Ba3In2As2P2 (Cm, monoclinic) | SG4 (remark: doubtful: it includes the strain energy of another functional's geometry) | formation energy: -0.8 eV per atom
(110)-oriented Cs2TcBr6 surface (Fm-3m, cubic), 14.8 Å film | r2SCAN+SOC | density of states within about 0.2 eV of the Fermi level: 1.369 states/eV per atom
(110)-oriented TaNbCrRu surface (P4mm, tetragonal), 6.6 Å film | r2SCAN | mean distance to the nearest neighbour: 2.640 Å | distance between the film's outermost nuclei: 4.580 Å | shortest distance between two atoms: 2.569 Å
(110)-oriented Zr5Ru4Ni surface (P4/mmm, tetragonal), 9.1 Å film | r2SCAN+rVV10 | density of states within about 0.2 eV of the Fermi level: 0.722 states/eV per atom